DFT results

- AuCl2INaRb3 (space group No. 6): GGA-PBEsol (remark: doubtful) hole conductivity effective mass (directional harmonic mean) 2.257 m_e
- MgN2Ti (space group No. 166), under 1.5 GPa pressure: GGA-PBEsol theoretical minimum direct band gap 1.467 eV
- BBaLiO3 (space group No. 12): HSE CBM effective mass 0.61 m_e
- Ag2I4InTl (space group No. 10): r2SCAN+rVV10 volume per atom 33.8 Å³ per atom
- In4Te2SeS (space group R3m): r2SCAN+rVV10 formation energy -0.54 eV per atom
- Sn3Si4C3 (space group R3m), +1% biaxial strain in the (0001) plane: r²SCAN lattice constant a 3.690 Å, lattice parameter c 46.29 Å, density 4.605 g/cm3, mean nearest-neighbor separation 2.068 Å, min. Sn–1NN distance 2.255 Å, d_max from Sn to its first coordination shell 2.814 Å
- Pt2NiCuAl2 (space group R3m), +4.5% shear strain between [1-100] and [11-20]: PET-OMat-S (machine-learned potential) frequency of the lowest Γ-point optical mode (negative values denote imaginary frequencies) 57.09 cm^-1
- CsScSe2 (space group No. 166): GGA-PBEsol frequency of the lowest Γ-point optical mode (negative values denote imaginary frequencies) 61.98 cm^-1, orientationally averaged electronic relative permittivity ε_r,∞ 6.963, zero-frequency electronic refractive index (directional average) 2.639
- Ba2O6PdZr (space group No. 225): GGA-PBEsol (remark: doubtful) CBM effective mass 0.38 m_e
- Cu2I4Zn (space group No. 111): OFR2 (remark: doubtful) CBM effective mass 0.25 m_e
- MoNScSn (space group No. 187): DFT-LDA theoretical E_gap 0.00 eV
- orthorhombic Br3CsPb, uniaxial strain ∥ [010]: +0.8%: DD-r2SCANH theoretical minimum direct band gap 4.883 eV
- Mo2SSeTe2 (space group No. 6), keeping the Ti2SSeTe2 lattice: HSE average DOS within approximately ±0.2 eV of the Fermi level 0.308 states/eV per atom
- FeV4W3 (space group No. 229): HISS theoretical E_gap 0.00 eV
- AgSiSr (space group No. 194), keeping the SrCuSi lattice: LDA+SOC (remark: doubtful: the average over energy may be far from the value at the Fermi level itself, and can even change the other way) average DOS within approximately ±0.2 eV of the Fermi level 0.537 states/eV per atom
- AlIrLiTa (space group No. 216), biaxial ε_∥ = +1.5%, (001) plane: GGA-PBEsol frequency of the lowest Γ-point optical mode (negative values denote imaginary frequencies) 164.5 cm^-1
- HfPt2S3Se3 (space group No. 156): HISS theoretical E_gap 1.14 eV
- BaNa2O2 (space group No. 164): vdW-DF-cx (remark: without LO-TO splitting) highest Γ-point phonon frequency 378 cm^-1
- InLiPtZr (space group No. 216), biaxial ε_∥ = -1%, (001) plane: r²SCAN volume per atom 17.1 Å³ per atom
- AgCuGeHgS3Te (space group No. 1): r²SCAN theoretical E_gap 0.19 eV
- Mo2O6TaTi (space group No. 146): r²SCAN frequency of the lowest Γ-point optical mode (negative values denote imaginary frequencies) -126.2 cm^-1
- Hf4Si4TaTi (space group No. 83): GGA-PBEsol average DOS within approximately ±0.4 eV of the Fermi level 0.620 states/eV per atom, G_H 112.6 GPa, polycrystalline Young's modulus (Hill) 274.9 GPa, elastic tensor component C11 324.9 GPa, elastic tensor component C12 80.42 GPa, elastic tensor component C13 109.1 GPa
- CGe (space group No. 187), biaxial ε_∥ = -2%, (0001) plane: TM theoretical minimum direct band gap 1.896 eV
- Al3As3BiIn (space group No. 6): PET-MAD-S 1.6 (machine-learned potential) formation energy -0.37 eV per atom